DFT results

We ran harmonic transition-state theory on rev-vdW-DF2 on Mo(HBr)NBr* → MoNBr* + HBr* on the Mo/N-terminated β-Mo₂N(001) surface (remark: this method missed its lab check on barriers) and found that its log10 k_fwd (s⁻¹) at 200 °C is 10.2, its log10 k_fwd (s⁻¹) at 300 °C is 10.6, its log10 k_fwd (s⁻¹) at 400 °C is 10.9 and its log10(k_rev/s⁻¹) at 300 °C, per site at unit coverages is 8.7.

When the reaction CN* → C* + N* on Si-terminated C54-TiSi2(111) is calculated with harmonic transition-state theory on r2SCAN+rVV10//rev-vdW-DF2 (remark: the same calculation in rev-vdW-DF2 missed its lab check on barriers; the surface itself rearranges), the log10 k_fwd (s⁻¹) at 200 °C is 2.3, the log10 k_fwd (s⁻¹) at 300 °C is 4.2, the log10 k_fwd (s⁻¹) at 400 °C is 5.6 and the log10(k_rev/s⁻¹) at 300 °C, per site at unit coverages is -7.5.

We ran harmonic transition-state theory on RPBE//rev-vdW-DF2 on the reaction SiCl2I* → SiCl2* + I* on Si-terminated CoSi2(111) and found that its log10 k_fwd (s⁻¹) at 200 °C is 11.8, its log10 k_fwd (s⁻¹) at 300 °C is 11.9, its log10 k_fwd (s⁻¹) at 400 °C is 11.9 and its log10(k_rev/s⁻¹) at 300 °C, per site at unit coverages is 7.9.

We ran harmonic transition-state theory on RPBE//rev-vdW-DF2 on the reaction CCHCHCHCCCH2CO* → CH2CCCHCHCHC* + CO* on Rh(211) and found that its log10 k_fwd (s⁻¹) at 200 °C is 12.5, its log10 k_fwd (s⁻¹) at 300 °C is 12.7, its log10 k_fwd (s⁻¹) at 400 °C is 12.8 and its log10(k_rev/s⁻¹) at 300 °C, per site at unit coverages is 1.0.

When *Ir(C₂H₅)F₅ + *H → *IrF₅ + *C₂H₆ on Ir(111) is calculated with harmonic transition-state theory on rev-vdW-DF2 (remark: this method missed its lab check on barriers; the saddle is only one stage's, and another may be higher; DFT didn't follow the whole path; further bonds break past the saddle), the log10 of the forward rate coefficient in s⁻¹ per surface site at 200 °C, for unit coverages of the reactants is 0.7, the log10 of the forward rate coefficient in s⁻¹ per surface site at 300 °C, for unit coverages of the reactants is 2.8, the log10 of the forward rate coefficient in s⁻¹ per surface site at 400 °C, for unit coverages of the reactants is 4.3 and the log10(k_rev/s⁻¹) at 300 °C, per site at unit coverages is 0.4.

We ran harmonic transition-state theory on RPBE//rev-vdW-DF2 on SiHCH₃* → CH₃* + SiH* on Si-terminated PtSi(011) (b < a < c) (remark: a stray imaginary mode, so a lower structure may lie near) and found that its log10 k_fwd (s⁻¹) at 200 °C is 0.4, its log10 k_fwd (s⁻¹) at 300 °C is 2.6, its log10 k_fwd (s⁻¹) at 400 °C is 4.1 and its log10(k_rev/s⁻¹) at 300 °C, per site at unit coverages is -1.1.

We ran harmonic transition-state theory on rev-vdW-DF2 on the reaction Ru(cyclo[C(CH(CH2)(CH3))CHCHC(CH3)CHCH])(chd)* → Ru(chd)* + cyclo[C(CH(CH2)(CH3))CHCHC(CH3)CHCH]* on Ru(10-15) (chd: 1,3-cyclohexadiene) (remark: this method missed its lab check on barriers; the barrier may be too low, as DFT didn't follow the whole path) and found that its log10 k_fwd (s⁻¹) at 200 °C is 11.8, its log10 k_fwd (s⁻¹) at 300 °C is 12.0, its log10 k_fwd (s⁻¹) at 400 °C is 12.2 and its log10(k_rev/s⁻¹) at 300 °C, per site at unit coverages is 2.3.

When the dissociation of adsorbed MoOCl into adsorbed MoCl and O on O-precovered Mo(110) (10.7 O atoms per nm²) (surface cell area 1.12 nm²) is calculated with harmonic transition-state theory on r2SCAN+rVV10//rev-vdW-DF2 (remark: the same calculation in rev-vdW-DF2 missed its lab check on clean surfaces' barriers; the layer rearranges into a higher form than its reference, and a lower one may exist; the layer has a lower arrangement that the search missed; the barrier may be too high, as the path starts above the reactants' lowest state; the saddle has no imaginary mode on a rigid slab; may be too fast, as any rise to the separated fragments isn't counted), the log10 k_fwd (s⁻¹) at 200 °C is -0.4, the log10 k_fwd (s⁻¹) at 300 °C is 2.0 and the log10 k_fwd (s⁻¹) at 400 °C is 3.7.

We ran harmonic transition-state theory on RPBE//rev-vdW-DF2 on the reaction HCOOH* → COOH* + H* on Cu(111) (remark: the reactant is unbound in this method, so this means little) and found that its log10 k_fwd (s⁻¹) at 200 °C is -0.6, its log10 k_fwd (s⁻¹) at 300 °C is 1.7 and its log10 k_fwd (s⁻¹) at 400 °C is 3.3.

We ran harmonic transition-state theory on RPBE//rev-vdW-DF2 on SiH₃N(C(CH₃)(NCH₃))(CH₃)* → SiH₂N(C(CH₃)(NCH₃))(CH₃)* + H* on the Ni/Si-terminated NiSi(111) surface (remark: the barrier may be too low, as DFT didn't follow the whole path; it probably has a faster way to split) and found that its log10 k_fwd (s⁻¹) at 200 °C is 12.7, its log10 k_fwd (s⁻¹) at 300 °C is 12.8, its log10 k_fwd (s⁻¹) at 400 °C is 12.9, its log10(k_rev/s⁻¹) at 300 °C, per site at unit coverages is 5.5 and its log₁₀ of the surface reaction probability per collision from the gas phase at 300 °C is -5.2.

When the reaction Ti(NH3)Cp2* → TiCp2* + NH3* on N/Ti-terminated TiN(100) is calculated with harmonic transition-state theory on optB88-vdW//rev-vdW-DF2 (remark: the same calculation in rev-vdW-DF2 missed its lab check on barriers; the barrier may be far too high, as the path may not begin at the reactant's lowest pose), the log10 k_fwd (s⁻¹) at 200 °C is 5.1, the log10 k_fwd (s⁻¹) at 300 °C is 6.6, the log10 k_fwd (s⁻¹) at 400 °C is 7.7 and the log10(k_rev/s⁻¹) at 300 °C, per site at unit coverages is 5.6.

We ran harmonic transition-state theory on optB88-vdW//rev-vdW-DF2 on the reaction AlH3(N(CH3)3)* → AlH2(N(CH3)3)* + H* on Al/Sc-terminated Al3Sc(111) precovered with 10.3 Sc per nm² (1.16 nm² cell) (remark: the same calculation in rev-vdW-DF2 missed its lab check on clean surfaces' barriers; it may split as it lands; the saddle has no imaginary mode on a rigid slab; may be too fast, as any rise to the separated fragments isn't counted) and found that its log10 k_fwd (s⁻¹) at 200 °C is 12.1, its log10 k_fwd (s⁻¹) at 300 °C is 12.3 and its log10 k_fwd (s⁻¹) at 400 °C is 12.4.

When the reaction Al(dmap)Cl2* → AlCl2* + dmap* on Al-terminated θ-CuAl2(001) (dmap: 1-dimethylamino-2-propoxide) is calculated with harmonic transition-state theory on RPBE//rev-vdW-DF2, the log10 k_fwd (s⁻¹) at 200 °C is -0.9, the log10 k_fwd (s⁻¹) at 300 °C is 1.7, the log10 k_fwd (s⁻¹) at 400 °C is 3.5, the log10(k_rev/s⁻¹) at 300 °C, per site at unit coverages is 3.2 and the log₁₀ of the surface reaction probability per collision from the gas phase at 300 °C is -12.7.

We ran harmonic transition-state theory on RPBE//rev-vdW-DF2 on the reaction CH2OH* → CH2* + OH* on Ru/Si-terminated CsCl-type RuSi(110) and found that its log10 k_fwd (s⁻¹) at 200 °C is 9.9, its log10 k_fwd (s⁻¹) at 300 °C is 10.5, its log10 k_fwd (s⁻¹) at 400 °C is 10.9 and its log10(k_rev/s⁻¹) at 300 °C, per site at unit coverages is 5.5.

When cleavage of chlorine from surface-bound CH₃Cl, with CH₃ and Cl both staying adsorbed, on NiSi₂(111) terminated by silicon is calculated with harmonic transition-state theory on optB88-vdW//rev-vdW-DF2 (remark: the same calculation in rev-vdW-DF2 missed its lab check on barriers), the log10 k_fwd (s⁻¹) at 200 °C is 3.5, the log10 k_fwd (s⁻¹) at 300 °C is 5.0, the log10 k_fwd (s⁻¹) at 400 °C is 6.0, the log10(k_rev/s⁻¹) at 300 °C, per site at unit coverages is -12.7 and the log₁₀ of the surface reaction probability per collision from the gas phase at 300 °C is -6.9.

When cleavage of hydrogen from surface-bound CH₂CCH₂, with CH₂CCH and H both staying adsorbed, on RuAl(100) terminated by aluminum is calculated with harmonic transition-state theory on r2SCAN+rVV10//rev-vdW-DF2 (remark: the same calculation in rev-vdW-DF2 missed its lab check on barriers), the log10 k_fwd (s⁻¹) at 200 °C is -1.3, the log10 k_fwd (s⁻¹) at 300 °C is 1.2, the log10 k_fwd (s⁻¹) at 400 °C is 3.0, the log10(k_rev/s⁻¹) at 300 °C, per site at unit coverages is 3.4 and the log₁₀ of the surface reaction probability per collision from the gas phase at 300 °C is -1.6.